Calculated properties

When Sc2InAl3N6 (P31m) is calculated with PBEsol, the crystal density is 4.096 g/cm3, the mean distance to the closest neighbouring atom is 1.944 Å, the lattice parameter along the a axis is 5.685 Å, the c-axis length is 5.354 Å, the average distance from In to its 4 nearest neighbors is 2.118 Å and the average distance from Sc to its 4 nearest neighbors is 2.055 Å.

Experimentally, ZnS (phase not stated) has an electron affinity of 3.9 eV (300 K). We ran HSE06@PBE on the (11-20) surface of 4H-ZnS (P63mc) (7.6 Å film) and found that its CBM depth below vacuum is 3.13 eV.

We ran PBEsol on the (100) surface of MgZn4S5 (Imm2) (5.7 Å film) and found that its E_vac − E_VBM is 6.02 eV.

When a neutral N vacancy (next to 6 Hf) in Hf3InN4 (Pm-3m) (32-atom cell, from the pure elements) is calculated with PBE (remark: doubtful), the formation energy is 2.98 eV.

When As substituting for Se in NbMoS2Se2 (P-6m2) (1 in 8) is calculated with r2SCAN+SOC, the D(E) averaged from about 0.4 eV below to about 0.4 eV above E_F is 0.397 states/eV per atom.

When SnSiO4 (Pmn21) is calculated with PBE+D3(BJ) (remark: doubtful: it includes the strain energy of another functional's geometry), the heat of formation is -2.13 eV per atom.

We ran PBEsol on Hf-site Nb (Nb_Hf) in HfZr3C4 (Pm-3m, No. 221) (1 in 4) and found that its substitutional energy is 0.63 eV.

In experiments on GaSe (phase not stated), the electron affinity is 3.35 eV. When a free-standing 2D crystal of beta-GaSe (P63/mmc, No. 194) (4 layers) is calculated with PBE+D3(BJ), the CBM depth below vacuum is 4.08 eV.